Computed values

Task: estimate the r2SCAN result for Fe in an interstitial position (Fe_i) in CuAu-I AlGaAs2 (ordered phase of the alloy).
Answer: r_min(Fe–As), charge state q = +2 2.44 Å, r_min(Fe–Ga), charge state q = +1 2.52 Å and r_min(Fe–Ga), charge state q = 0 2.47 Å